Computed values

When interstitial Hf in diamond cubic Si (Fd-3m) (charge +1, spin 3/2, about Td symmetry, nucleus: Si with 4 Si at 2.35 to 2.36 Å, 5.96 Å from the atom with the most spin, mean of 12 alike) is calculated with HSE06 (remark: the isotropic part lacks core polarization), the isotropic ²⁹Si hyperfine coupling a is -3.95 MHz and the axial ²⁹Si hyperfine coupling b (A∥ = a + 2b) is -0.24 MHz.
We ran r²SCAN on HSE06 geometries on B on Si's site next to interstitial H in β-Si3N4 (P63/m) (charge -1, spin 1/2, about C1 symmetry, nucleus: Si with 4 N at 1.73 to 1.76 Å, 2.57 Å from the atom with the most spin) (remark: this charge is never the stable one; the isotropic part lacks core polarization) and found that its isotropic ²⁹Si hyperfine coupling a is -3.86 MHz and its axial ²⁹Si hyperfine coupling b (A∥ = a + 2b) is -0.41 MHz.
When the V_O-H_i complex in sinoite (Si2N2O) (charge -2, spin 1/2, about C1 symmetry, nucleus: Si with 3 N at 1.79 to 1.83 Å and 1 Si at 2.29 Å, 2.29 Å from the atom with the most spin) is calculated with PBEsol on HSE06 geometries (remark: the isotropic part lacks core polarization), the isotropic ²⁹Si hyperfine coupling a is -126 MHz and the axial ²⁹Si hyperfine coupling b (A∥ = a + 2b) is -18.0 MHz.
We ran DD-PBE0 on HSE06 geometries on the C_i defect in alpha-quartz SiO2 (P3221) (charge -1, spin 1/2, about C1 symmetry, nucleus: Si with 3 O at 1.62 to 1.63 Å and 1 C at 1.81 Å, 1.81 Å from the atom with the most spin, mean of 2 alike) (remark: the isotropic part lacks core polarization) and found that its isotropic ²⁹Si hyperfine coupling a is 49.6 MHz and its axial ²⁹Si hyperfine coupling b (A∥ = a + 2b) is -3.05 MHz.
When the Ge_Si-H_i complex in 4H-SiC (4H polytype, charge 0, spin 1/2, on the quasi-cubic site of Si, about Cs symmetry, nucleus: Si with 4 C at 1.89 to 1.91 Å and 1 H at 1.93 Å, 1.93 Å from the atom with the most spin) is calculated with HSE06 (remark: this charge is never the stable one; the isotropic part lacks core polarization), the isotropic ²⁹Si hyperfine coupling a is -31.2 MHz and the axial ²⁹Si hyperfine coupling b (A∥ = a + 2b) is 0.71 MHz.
We ran PBEsol on HSE06 geometries on the Si_i defect in zincblende SiGe (an ordered alloy, charge -1, spin 1/2, about C1 symmetry, nucleus: Si with 3 Ge at 2.34 to 2.56 Å and 1 Si at 2.46 Å, part of the defect, 2.55 Å from the atom with the most spin) (remark: the state is in doubt; probably depends on the cell's size; the isotropic part lacks core polarization) and found that its isotropic ²⁹Si hyperfine coupling a is -12.4 MHz and its axial ²⁹Si hyperfine coupling b (A∥ = a + 2b) is -13.0 MHz.